First-principles data

Calculations on Ni₂CuIn₄ [I4/mmm] with SevenNet-l3i5 (machine-learned potential) yield a min. optical phonon freq. at Γ (imag. as negative) of -46.92 1/cm.